Simulation summary

compound & symmetry & system & functional & result \\
\hline
TiTa4N5 & R-3m & (10-11) surface & r²SCAN & surface formation energy 2.74 J/m² \\
CeTl$_{2}$LiF$_{6}$ & Fm-3m & - & r2SCAN+U & crystallographic density D$_{x}$ 6.78 g/cm³; decomposition energy ΔE$_{d}$ (compound minus competing phases) 93 meV/atom \\